DFT results

The Li_Bi defect (site 2 of 2) in triclinic BiTaO4 (1 of 4 replaced) was studied in MACE-MPA-0 (machine-learned potential), where its substitution energy E_sub equals 1.27 eV. Within r²SCAN, the Al_Zn defect in Au7Zn (Fm-3m) (1 of 4 replaced) is found to have a substitution energy E_sub of -0.22 eV. The Pd_Se defect (site 1 of 2) in epsilon-InSe (1 of 16 replaced) was studied in GGA-PBEsol (remark: doubtful: it includes the strain energy of another functional's geometry), where its substitution energy E_sub equals 1.54 eV. The Se_O defect in antiperovskite Ba3SnO (1 of 8 replaced) was studied in GGA-PBEsol, where its substitution energy E_sub equals 3.13 eV. Within r²SCAN, the Ti_Sn defect in Sr2SnO4 (P4_2/ncm) (1 of 4 replaced) is found to have a substitution energy E_sub of -4.77 eV. Within LDA, the Br_Cl defect in teepleite (Na2H4BO4Cl) (1 of 4 replaced) (remark: doubtful: it includes the strain energy of another functional's geometry) is found to have a substitution energy E_sub of 0.48 eV. Within r2SCAN+rVV10, Sc substituting for Cu in delafossite CuAlO2 (R-3m) (1 in 16) is found to have a substitution energy E_sub of -0.68 eV. The Ba_Rb defect in Rb2CdFCl3 (Immm) (1 of 10 replaced) was studied in GGA-PBEsol, where its substitution energy E_sub equals -0.98 eV.